| formula | space group | method | result |
|---|---|---|---|
| orthorhombic Ti3NiIr2In2Ga | Amm2 | r2SCAN | Ir NQCC (absolute value) 438 MHz; highest pure quadrupole resonance frequency of iridium 224 MHz |
| RbEu2Cl6 | P-31m | r2SCAN+rVV10 | Cl NQCC (absolute value) 4.93 MHz; highest pure quadrupole resonance frequency of chlorine 2.50 MHz |
| tetragonal Sr2IrSn8 | P4/mmm | r2SCAN | Ir NQCC (absolute value) 55.3 MHz; highest pure quadrupole resonance frequency of iridium 27.6 MHz |
| orthorhombic LaIrAl4 | Pmma | r2SCAN | Ir NQCC (absolute value) 227 MHz; highest pure quadrupole resonance frequency of iridium 113 MHz |